First-principles data

Calculations on a free-standing (001) film of 6 cation layers cut from monoclinic (P21/c) HfO2 (2×1 cell, bare, doped with 1 Ba for Hf and 1 O vacancy per 53 Å² cell, dopants in the second cation layer) with PBEsol on r2SCAN+rVV10 geometries (remark: the same calculation in r2SCAN+rVV10 missed its lab check) yield a Ba segregation energy relative to the film center, negative if favourable of -1.415 eV per Ba.